Simulation summary

o-HfO$_{2}$ (space group Pca2$_{1}$, #29), carbon–lanthanum complex (C$_{\mathrm{O}}$–La$_{\mathrm{Hf}}$), in its lowest form at each charge by HSE06 (remark: the supercell may bias an open shell's anisotropy; not checked against measurements) -> strain derivative of the formation energy in charge state 0 under tensile biaxial strain in the (001) plane -259 meV/%, slope of defect formation energy vs. axial tensile strain, uniaxial stress in the [100] direction, q = 0 -138 meV/%
beta-Si$_{3}$N$_{4}$, hafnium–hafnium complex (Hf$_{\mathrm{Si}}$–Hf$_{\mathrm{Si}}$), in its lowest form at each charge by HSE06 (remark: the supercell may bias an open shell's anisotropy; not checked against measurements) -> change in formation energy per unit tensile biaxial strain in the (001) plane for charge state -1 with the Fermi level at the valence band maximum -463 meV/%, dE_f/dε for uniaxial stress ∥ [100] (ε > 0 in tension, q = -1, E$_{F}$ = E$_{VBM}$, min. over orientations) -174 meV/%, max ∂E$_{form}$/∂ε for [100] uniaxial stress, tension positive, maximum taken over orientations, charge state q = -1, ε$_{F}$ = VBM -56 meV/%
monoclinic ZrO$_{2}$, fluorine–titanium complex (F$_{\mathrm{O}}$–Ti$_{\mathrm{Zr}}$), in its lowest form at each charge by r²SCAN (remark: the supercell may bias an open shell's anisotropy; not checked against measurements) -> change in formation energy per unit tensile biaxial strain in the (001) plane for charge state -1 with the Fermi level at the valence band maximum -32 meV/%, strain coefficient of the formation energy for uniaxial stress along [100], tension positive, charge state q = -1, E$_{F}$ = VBM -49 meV/%
hafnon (HfSiO$_{4}$), lanthanum–titanium complex (La$_{\mathrm{Hf}}$–Ti$_{\mathrm{Hf}}$), in its lowest form at each charge by HSE06 (remark: the supercell may bias an open shell's anisotropy; not checked against measurements) -> change in formation energy per unit tensile biaxial strain in the (001) plane for charge state +1 with the Fermi level at the valence band maximum -150 meV/%, dE_f/dε for uniaxial stress ∥ [100] (ε > 0 in tension, q = +1, E$_{F}$ = E$_{VBM}$, min. over orientations) -78 meV/%, max ∂E$_{form}$/∂ε for [100] uniaxial stress, tension positive, maximum taken over orientations, charge state q = +1, ε$_{F}$ = VBM -65 meV/%
cubic Y$_{2}$O$_{3}$ (space group Ia$\bar{3}$, #206), zirconium–zirconium complex (Zr$_{\mathrm{Y}}$–Zr$_{\mathrm{Y}}$), in its lowest form at each charge by DD-r2SCAN (remark: the supercell may bias an open shell's anisotropy; not checked against measurements) -> biaxial strain coefficient of the defect formation energy ((001) plane, tensile positive), lowest value over all orientations, charge state -1, Fermi energy at the valence-band edge 48 meV/%, max. slope of formation energy vs. (001) biaxial tensile strain across orientational variants of the defect, q = -1, E$_{F}$ = VBM 65 meV/%, dE_f/dε for uniaxial stress ∥ [110] (ε > 0 in tension, q = -1, E$_{F}$ = E$_{VBM}$, min. over orientations) -11 meV/%, max ∂E$_{form}$/∂ε for [110] uniaxial stress, tension positive, maximum taken over orientations, charge state q = -1, ε$_{F}$ = VBM 50 meV/%
rock-salt MgO, sodium–titanium complex (Na$_{\mathrm{Mg}}$–Ti$_{\mathrm{Mg}}$), in its lowest form at each charge by HSE06 (remark: the supercell may bias an open shell's anisotropy; not checked against measurements) -> minimum dE_f/dε over defect orientations for biaxial tensile strain in the (001) plane, charge state 0 -104 meV/%, maximum dE_f/dε over defect orientations for biaxial tensile strain in the (001) plane, charge state 0 -68 meV/%, strain sensitivity of the defect formation energy under [110] uniaxial tensile stress, signed minimum over orientations (q = 0) -49 meV/%, strain sensitivity of the defect formation energy under [110] uniaxial tensile stress, signed maximum over orientations (q = 0) -31 meV/%
alpha-Al$_{2}$O$_{3}$, chlorine–hafnium complex (Cl$_{\mathrm{O}}$–Hf$_{\mathrm{Al}}$), in its lowest form at each charge by DD-r2SCAN (remark: the supercell may bias an open shell's anisotropy; not checked against measurements) -> change in formation energy per unit tensile biaxial strain in the (001) plane for charge state +1 with the Fermi level at the valence band maximum -567 meV/%, dE_f/dε for uniaxial stress ∥ [100] (ε > 0 in tension, q = +1, E$_{F}$ = E$_{VBM}$, min. over orientations) -228 meV/%, max ∂E$_{form}$/∂ε for [100] uniaxial stress, tension positive, maximum taken over orientations, charge state q = +1, ε$_{F}$ = VBM -179 meV/%
quartz (SiO$_{2}$) (space group P3$_{2}$21, #154), sulfur–sodium complex (S$_{\mathrm{O}}$–Na$_{\mathrm{i}}$), in its lowest form at each charge by HSE06 (remark: the supercell may bias an open shell's anisotropy; not checked against measurements) -> strain derivative of the formation energy in charge state 0 under tensile biaxial strain in the (001) plane -155 meV/%, strain sensitivity of the defect formation energy under [100] uniaxial tensile stress, signed minimum over orientations (q = 0) -125 meV/%, strain sensitivity of the defect formation energy under [100] uniaxial tensile stress, signed maximum over orientations (q = 0) -39 meV/%
cassiterite (SnO$_{2}$), gold-for-tin substitution, in its lowest form at each charge by DD-r2SCAN (remark: the spin is unsure; the supercell may bias an open shell's anisotropy; not checked against measurements) -> change in formation energy per unit tensile biaxial strain in the (001) plane for charge state -1 with the Fermi level at the valence band maximum -76 meV/%, strain coefficient of the formation energy for uniaxial stress along [100], tension positive, charge state q = -1, E$_{F}$ = VBM -15 meV/%
ordered Hf$_{0.5}$Zr$_{0.5}$O$_{2}$ (space group Pc, #7), scandium–hydrogen complex (Sc$_{\mathrm{Hf}}$–H$_{\mathrm{i}}$), an ordered alloy, in its lowest form at each charge by HSE06 (remark: the supercell may bias an open shell's anisotropy; not checked against measurements) -> change in formation energy per unit tensile biaxial strain in the (001) plane for charge state +1 with the Fermi level at the valence band maximum -6 meV/%, strain coefficient of the formation energy for uniaxial stress along [100], tension positive, charge state q = +1, E$_{F}$ = VBM -8 meV/%
β-Ga$_{2}$O$_{3}$, iron–zinc complex (Fe$_{\mathrm{Ga}}$–Zn$_{\mathrm{Ga}}$), in its lowest form at each charge by HSE06 (remark: the supercell may bias an open shell's anisotropy; not checked against measurements) -> change in formation energy per unit tensile biaxial strain in the (001) plane for charge state -1 with the Fermi level at the valence band maximum -77 meV/%, strain coefficient of the formation energy for uniaxial stress along [100], tension positive, charge state q = -1, E$_{F}$ = VBM -20 meV/%